Computed values

Formula; System; Method; Remark; Log10 of the rate constant of the reaction from the adsorbed state in s⁻¹ (250 °C)
non-crystalline SiO2 with 4.1 surface OH groups per square nanometer; "reaction O-[C4H12NSi]* + AlMe3 → O-AlMe2* + [C4H12NSi]Me (AlMe3 = trimethylaluminium) at a full inhibitor layer of bis(dimethylamino)dimethylsilane (bound by SiMe2(NMe2)2 + H* → SiC4H12N* + C2H7N; 2.1 per nm²), 1.45 nm² slab cell, gas phase at 10 Pa"; transition-state theory on optB88-vdW//r2SCAN+rVV10; "not checked against measurements; one patch of a glass that a learned potential made; the slab has a lower form; with estimated vibrations"; -5.4